[BEEF-vdW] AgCu2 (Cmcm, no. 63): density of states within about 0.4 eV of the Fermi level = 0.279 states/eV per atom
[v2-sregTM] V4MnCrAl2 (Pmmm, no. 47), (2,2) superlattice: density of states within about 0.4 eV of the Fermi level = 1.060 states/eV per atom
[r²SCAN] Ti2CdAu (P4mm), 1 + 1 superlattice (remark: doubtful: the average over energy may be far from the value at the Fermi level itself, and can even change the other way): density of states within about 0.4 eV of the Fermi level = 0.731 states/eV per atom
[optB88-vdW] Zn2VSe2S2 (C2, no. 5), (1,1) superlattice: density of states within about 0.4 eV of the Fermi level = 0.311 states/eV per atom, spin polarisation near the Fermi level = 97.61 %, largest spin moment on one atom = 1.153 μB